Simulation summary

## diamond(111) slab whose top C atoms each bear a single H, Cl atom (in ClMoO2; bonded to Mo) of the adsorbed product of the step C-H* + MoO2Cl2 → C-MoO2Cl* + HCl, at a coverage of 1.14/nm²
HSE06 ΔSCF on r²SCAN+rVV10 geometries results
remark: its lab check passed, but had no case like this; the product may have lower forms; less sure, as electrons probably drifted into a level that the hole pulls down
core-level Cl 2p3/2 binding energy (from the vacuum level of the adsorbate-free surface, calibrated to one measured line): 203.50 eV

## amorphous Ta2O5 with a surface OH density of 4.7 nm⁻², Cl atom (in AlCl; bonded to Al) of the adsorbed product of the step O-H* + O-AlMeCl* → (O)2AlCl* + CH4 (earlier: AlMe2Cl monomer binds at O-H and loses Me as CH4), at a coverage of 0.79/nm²
HSE06 ΔSCF on r²SCAN+rVV10 geometries results
remark: its lab check passed, but had no case like this; one small patch, and a learned potential made the glass; the surface is metastable, as it has a lower form; the product may have lower forms
core-level Cl 2p3/2 binding energy (from the vacuum level of the adsorbate-free surface, calibrated to one measured line): 204.24 eV

## hydroxyl-covered monoclinic HfO2(-111) with OH densities of 2.3 nm⁻² (terminal) and 2.3 nm⁻² (bridging), Cl atom (in Cl5W; bonded to W; Cl-W 2.32 Å; one of 2 alike) of reacted WCl6 (split into Cl5W (on Hf and O) and Cl (on Hf)), at a coverage of 0.76/nm²
r²SCAN ΔSCF on r²SCAN+rVV10 geometries results
remark: its lab check passed, but had no case like this; other products may be lower; less sure, as electrons probably drifted into a level that the hole pulls down
core-level Cl 2p3/2 binding energy (from the vacuum level of the adsorbate-free surface, calibrated to one measured line): 203.78 eV

## α-cristobalite SiO2(101) with 4.9 OCH3 per nm², Cl atom (in Cl3Si; bonded to Si; one of 3 alike) of reacted SiCl4 (split into Cl3Si (on O) and CH3Cl (with CH3 from the slab, with no bond to the surface)), coverage 0.61 per nm²
PBEsol ΔSCF on r²SCAN+rVV10 geometries results
remark: its lab check passed, but had no case like this; other products may be lower
core-level Cl 2p3/2 binding energy (from the vacuum level of the adsorbate-free surface, calibrated to one measured line): 205.27 eV

## hydroxylated MgO(111), with 13.1 bridging OH per nm², Cl atom (bonded to B; accepting 2 H bonds from O; one of 3 alike) of intact adsorbed BCl3, coverage 1.09 per nm²
PBEsol ΔSCF on r²SCAN+rVV10 geometries results
remark: its lab check passed, but had no case like this; a bond of the surface opens
core-level Cl 2p3/2 binding energy (from the vacuum level of the adsorbate-free surface, calibrated to one measured line): 201.79 eV

## clean Rh(111) surface, Cl atom (in Cl2MoO; bonded to Mo, and to Rh of the surface) of reacted MoOCl4 (split into Cl2MoO (on Rh) and 2 × Cl (on Rh)), at a coverage of 1.01/nm²
RPBE ΔSCF on r²SCAN+rVV10 geometries results
remark: its lab check passed, but had no case like this; other products may be lower
core-level Cl 2p3/2 binding energy (from the Fermi level, calibrated to one measured line): 198.76 eV

## clean TiN(100) surface, Cl atom (bonded to Ti of the surface) of reacted SiH3Cl (split into SiH3 (on N and Ti) and Cl (on Ti)), at a coverage of 0.86/nm²
PBEsol ΔSCF on r²SCAN+rVV10 geometries results
remark: its lab check passed, but had no case like this; other products may be lower
core-level Cl 2p3/2 binding energy (from the Fermi level, calibrated to one measured line): 198.69 eV